Computed values

According to PBE+D3(BJ), Sb_Te in HfZrSe2Te2 [P2/m, monoclinic] (x_Sb = 25%) has a N(E) within ~0.4 eV of E_F of 0.332 states/eV per atom.

At the PBE level, Va_Cu (q = 0) in RuCuAl4 [I422, tetragonal] (24-atom simulation cell) shows a N(E) within ~0.4 eV of E_F of 0.502 states/eV per atom.

According to LDA, YAgPb [P-62m, hexagonal] (remark: doubtful: the average over energy may be far from the value at the Fermi level itself, and can even change the other way) has a N(E) within ~0.4 eV of E_F of 0.248 states/eV per atom.

According to r2SCAN, Va_Ni (q = 0) in ZrRuNiSi2 [I-4m2, tetragonal] (25-atom simulation cell) has a N(E) within ~0.4 eV of E_F of 0.505 states/eV per atom.

At the rSCAN level, Zr3CP [R3c] shows a N(E) within ~0.4 eV of E_F of 0.569 states/eV per atom.

According to WC, ZrNbCN [P4/mmm, tetragonal] has a N(E) within ~0.4 eV of E_F of 0.376 states/eV per atom.

At the LDA level, Pt substituting for Ir (site 1 of 2) in ZrMoIr2Si2 [Pmn21] (1 in 8) shows a N(E) within ~0.4 eV of E_F of 0.538 states/eV per atom.

At the LDA level, Va_W (q = 0) (site 1 of 2) in NbW2MoSi8 [P2/m, monoclinic] (24-atom simulation cell) shows a N(E) within ~0.4 eV of E_F of 0.257 states/eV per atom.